Computed values

Q: What does harmonic transition-state theory on RPBE//rev-vdW-DF2 give for the reaction Co(iPr-dad)2* → Co(iPr-dad)* + iPr-dad* on Co/Si-terminated CoSi(100) precovered with 5.1 Cl per nm² (1.56 nm² cell, iPr-dad: 1,4-diisopropyl-1,4-diazabutadiene) (remark: the barrier may be far too high, as the path may not begin at the reactant's lowest pose; the surface itself rearranges; the layer rearranges into a higher form than its reference, and a lower one may exist; a lower path may have been missed; DFT didn't follow the whole path; may be too fast, as any rise to the separated fragments isn't counted)?
A: The log10 of the probability of reaction per impinging gas molecule at 300 °C, provided the layer does not block it is -45.5.

Task: estimate the RPBE result for P at a substitutional site paired with In at a substitutional site in Ge-I (at the measured lattice, charge 0, C3v symmetry, local vibrational mode: the 2nd highest of 2).
Answer: harmonic frequency calculated in the 64-atom host supercell with one k-point 339 cm^-1

Q: What does r2SCAN with a full core hole give for an O atom (neighbours In at 2.11 Å (which has 5 O), In at 2.12 Å (6 O), In at 2.29 Å (5 O), In at 2.57 Å (6 O); 2.57 Å from the defect) at an O vacancy (charge 0; the missing O was bonded to 3 In; nearest metals In at 1.6 Å, In at 1.9 Å, In at 2.3 Å, In at 3.3 Å and In at 3.5 Å) in amorphous InGaO_x (In/Ga = 2/1) (1 eV smearing, energy calibration from the experimental ZnO peak position) (remark: such values missed their lab check; a learned potential made the glass)?
A: The oxygen K-edge XAS onset (0.25 Mb cross-section threshold) is 531.08 eV, the centroid energy of the O K-edge absorption spectrum between 528 and 548 eV is 537.68 eV, the O K-edge XAS peak position (1st of 3 peaks) is 532.5 eV, the E_peak (O K-edge XAS, 2nd of 3 peaks) is 536.6 eV and the E_peak (O K-edge absorption, peak 3 of 3) is 540.2 eV.

Q: What does r2SCAN+rVV10//rev-vdW-DF2 give for solid Co(C15H23Si2)2 (C15H23Si2 has SMILES C[Si](C)(C)c1cc([Si](C)(C)C)[c-]2ccccc12) (molecular crystal, SG P21/c, 4 f.u./primitive cell) (remark: the same calculation in rev-vdW-DF2 missed its lab check on differences between like compounds)?
A: The electronic sublimation energy (no vibrational corrections) is 163.0 kJ mol⁻¹ and the sublimation enthalpy at 298 K, estimated as the static lattice energy magnitude minus 2RT is 158.0 kJ mol⁻¹.

Task: estimate the LAK on r2SCAN geometries result for a Zn atom (bonded to 4 O; to 5 O without the defect; 2.61 Å from the defect) at an O vacancy (charge 0; the missing O was bonded to 2 In, 1 Ga and 1 Zn; nearest metals In at 1.4 Å, Ga at 1.7 Å, In at 2.5 Å, Zn at 2.6 Å and In at 3.5 Å) in amorphous phase of In-Ga-Zn-O with 10:1:1 cation stoichiometry (remark: such values missed their lab check; a learned potential made the glass).
Answer: ⁶⁷Zn C_Q -21.4 MHz

Task: estimate the DFT-HSE06 result for Ir on Al's site in wurtzite AlN [P63mc] (charge -2, spin 1, about C3v symmetry, nucleus: Al with 4 N at 1.84 to 1.92 Å, 2.76 Å from the atom with the most spin, mean of 3 alike) (remark: the isotropic part lacks core polarization).
Answer: isotropic ²⁷Al HFCC -1.02 MHz and ²⁷Al anisotropic hyperfine constant b (A∥ = a + 2b) 0.60 MHz

Task: estimate the r2SCAN+rVV10 result for the etch step (*Si)2(*SiH)Si(NH2) + H2O(g) + H2O(g) → (*Si)2Si(NH2)(OH) + *SiH2 + H2O(g) (H2O breaking the Si-Si dimer bond, with a second H2O as the proton's relay) on Si(100)-(2×1) surface with one NH₂ and one H per dimer (all NH₂ on the same side of the dimer row) (1.18 nm² supercell) (remark: not checked against measurements).
Answer: pre-reaction coadsorption energy of the two molecules (negative values indicate binding) -1.16 eV, reaction energy from separated reactants to separated products -1.05 eV, final-state energy relative to the separated reactants (products still adsorbed) -1.54 eV and desorption energy of the gas-phase product 0.49 eV

Task: estimate the DFT-r2SCAN result for Lu on Hf's site next to S on O's site in monoclinic HfO2 [P21/c] (charge -1, on the O site with 3 Hf at 2.04 to 2.14 Å).
Answer: net atomic charge from Bader analysis for one Hf atom 4.0 Å from the center of the defect 2.64 e

Task: estimate the DFT-HSE06 result for a missing O atom paired with a Ge dopant on an Y site in C-type Y₂O₃ (charge 0, spin 1/2, on the Y site with 6 O at a mean 2.28 Å, about C1 symmetry, nucleus: Ge with 2 O at 1.92 Å, part of the defect and with the most spin) (remark: this charge is never the stable one).
Answer: ⁷³Ge quadrupolar coupling constant 33.4 MHz, asymmetry parameter η 0.36, atomic spin population (Voronoi partitioning) 0.390 electrons, s-projected spin magnetization within the atom's PAW sphere 0.065 electrons, p contribution to the site's PAW-sphere spin magnetisation 0.144 electrons and d-orbital spin population in the atom's PAW sphere 0.001 electrons

Q: What does DD-PBE0 on HSE06 geometries give for Cu on Zn's site next to N on O's site in wurtzite ZnO [P63mc] (charge +3, spin 1/2, about Cs symmetry, nucleus: Cu with 2 O at 1.81 Å and 1 N at 1.88 Å, part of the defect, 1.88 Å from the atom with the most spin) (remark: transition-metal guests' couplings missed their lab check; may be spin-contaminated; the orbital term is left out, and may be large)?
A: The ⁶³Cu anisotropic hyperfine constant b (A∥ = a + 2b) is 160 MHz.

Q: What does r2SCAN+rVV10 give for the reaction Si-O + NH3 → Si-NH2 + H-O of one molecule with one Si-O bond in Y₂Si₂O₇ (amorphous) (d(Si–O) = 1.64 Å, chosen as typical, attacked SiO_4 site, leaving O coordinated by 2 Si and 1 Y (101°, 121° to the bond), molecule beside the bond, unreacted) (remark: a learned potential made the glass; other bonds change too)?
A: The r(Si_attacked–O_leaving) is 1.77 Å, the Si–N_mol distance at the attacked Si is 1.93 Å, the distance d(N–H) between the molecule's N and the H being transferred is 1.06 Å and the d(O_leaving–H_transferred) is 2.26 Å.

Q: What does r2SCAN+rVV10 give for N on Te's site in alpha-GeTe [R3m]?
A: The Bader charge of the N atom in charge state -3 is -1.55 e.

Task: estimate the harmonic transition-state theory on rev-vdW-DF2 result for the reaction RhCl(CO)2* → Rh(CO)2* + Cl* on Si-terminated MnP-type RhSi(011) (axes b < a < c) precovered with 7.6 CH3 per nm² (1.58 nm² surface supercell) (remark: this method missed its lab check on clean surfaces' barriers; the surface itself rearranges; the layer rearranges into a higher form than its reference, and a lower one may exist; the barrier may be too high, as the path starts above the reactants' lowest state; the search may have missed a lower arrangement of the layer; may be too fast, as any rise to the separated fragments isn't counted).
Answer: log10(k_1/s⁻¹), forward step, T = 200 °C 8.0, log10(k_1/s⁻¹), forward step, T = 300 °C 8.9 and log10(k_1/s⁻¹), forward step, T = 400 °C 9.6

Q: What does RPBE on rescaled r2SCAN geometries give for a free-standing 1.21 nm thick (110) film of Rh [Fm3̄m, No. 225] (9-atomic-layer slab, ordered H adsorption on the top side at a coverage of 9.8 × 10¹⁴ atoms/cm², conduction along [11̄0] at 300 K) (remark: not checked against measurements; functionals differ widely on its moments)?
A: The Sharvin conductance per width G_Sh/W at a Fermi-level offset of -0.2 eV is 24.9 G₀/nm, the Sharvin conductance per width G_Sh/W at a Fermi-level offset of -0.1 eV is 23.9 G₀/nm, the Sharvin conductance per width G_Sh/W at a Fermi-level offset of +0.1 eV is 24.2 G₀/nm and the Sharvin conductance per width G_Sh/W at a Fermi-level offset of +0.2 eV is 27.2 G₀/nm.

Task: estimate the DFT-r2SCAN result for the B interstitial in NbAl₃ [I4/mmm, No. 139] (energetically preferred site, surrounded by 4 Al and 2 Nb, B chemical potential from rhombohedral α-B) (remark: not checked against measurements).
Answer: dissolution energy neglecting zero-point vibrations 1.66 eV

Q: What does PBE0-D3(BJ)/SMD//B3LYP-D4 give for the aqueous cleavage of the Si-O bond of Si(OSiH3)2(OH)-OH (a cluster model of SiO2) by HO2⁻ (keeping its O-O bond) (3 further explicit waters, etchant at 1 mol/L, associative path) (remark: this method missed its lab check; the change with temperature is unreliable)?
A: The log10 of the per-bond transition state theory rate in s⁻¹ at 80 °C in 1 M etchant is 1.7.

Task: estimate the DFT-r2SCAN result for an O atom (neighbours Ga at 1.83 Å (which has 4 O), Ga at 1.97 Å (5 O), In at 2.07 Å (4 O); 2.43 Å from the defect) at an O vacancy holding one H (charge +1; as H on metal; the missing O was bonded to 1 In and 2 Ga; nearest metals Ga at 1.7 Å, In at 2.2 Å, Ga at 2.8 Å, Ga at 3.0 Å and Ga at 3.3 Å) in amorphous In-Ga oxide (In:Ga = 1:5) (remark: such values missed their lab check; a learned potential made the glass; includes a lasting rearrangement of the glass).
Answer: C_Q(¹⁷O) 5.67 MHz and electric field gradient asymmetry parameter 0.58

Q: What does r2SCAN+rVV10 give for Al(111) with Pt in a quarter of its top layer (remark: the added element's arrangement is assumed)?
A: The vacuum work function is 4.16 eV.

Q: What does r2SCAN with HSE06 band edges give for a Ga dopant on an In site in ordered In₀.₂₅Al₀.₇₅P [P4̄3m, No. 215] (ordered alloy, chemical potentials referenced to the elemental phases) (remark: not checked against measurements)?
A: The E_form (E_F at midgap) is -0.35 eV and the most stable charge state with the Fermi level at midgap is 0.00 e.

Q: What does r2SCAN+rVV10 give for Mg(η5-C5H5)2 on clean titanium (0001) (0.84 intact molecules per nm²) (remark: the slab's magnetism is unchecked; the slab's magnetism is probably much exaggerated; at best metastable, as a reacted form is lower in r2SCAN+rVV10)?
A: The length of the shortest adsorbate-to-surface C-Ti bond is 2.08 Å, the largest change in C–C bond distance upon adsorption is 0.142 Å, the maximum adsorption-induced Mg–C bond length change is -0.042 Å and the maximum adsorption-induced C–H bond length change is 0.025 Å.

Task: estimate the HSE06 ΔSCF result for an O atom (bonded to 1 B at 1.33 Å and 1 Si at 1.66 Å with an angle of 136°; bonded to the added B; 0.2 Å into the Si0.75Ge0.25 from the Si0.75Ge0.25/SiO2 interface at the channel's lower face) at a Si dangling bond (backed by two Ge and one O) with B in place of the Si (charge 0; 0.9 Å into the Si0.75Ge0.25 from the Si0.75Ge0.25/SiO2 interface at the channel's lower face) in a stack of HfO₂/SiO₂/Si₀.₇₅Ge₀.₂₅(001) (channel strained to Si) (remark: atoms' shifts narrowly missed their lab check; one small model of the interface; the alloy is an ordered stand-in).
Answer: ΔBE (O 1s, same atom, with defect minus without) 0.55 eV

Q: What does DFT-HSE06 give for a Ce dopant on a Zr site in ordered Hf₀.₅Zr₀.₅O₂ [P1̄, No. 2] (alloy with ordered site occupancies) (remark: less sure for a partly filled d or f shell; the host's gap may be too narrow; not checked against measurements)?
A: The (−1/0) acceptor level above the valence band is 3.58 eV and the (−1/0) acceptor level below the conduction band is 1.87 eV.

Task: estimate the DFT (LDA) result for antipolar o-ZrO₂ (Pbca) with 3.12% of cation sites occupied by La and 3.12% by V (no applied stress, one SQS realization with cell contents Zr₃₀LaVO₆₄) (remark: not checked against measurements).
Answer: shortest pseudocubic lattice parameter 4.995 Å, pseudocubic lattice parameter b_pc, with a_pc ≤ b_pc ≤ c_pc 5.039 Å and longest pseudocubic lattice parameter 5.213 Å

Q: What does HSE06 ΔSCF on r2SCAN geometries give for an In atom (with a share of the trapped electrons; neighbours O at 2.18, 2.18 and 2.45 Å; nearest metal Zn at 2.77 Å; 3.02 Å from the defect) at interstitial H (charge -1; as a hydroxyl; nearest metals Zn at 2.3 Å, Ga at 2.5 Å, In at 2.7 Å, In at 3.0 Å and Ga at 3.1 Å) in amorphous phase of In-Ga-Zn-O with 2:3:1 cation stoichiometry (remark: not checked against measurements; a learned potential made the glass; it may ionize in a larger cell; metals trap two of the electrons, and in HSE06 such forms are almost never as stable as charge +1; includes a lasting rearrangement of the glass; without the cell's charged background, about 0.2 eV higher per unit of positive charge)?
A: The In 3d core-level binding energy shift relative to the In average in the defect-free film is -0.94 eV.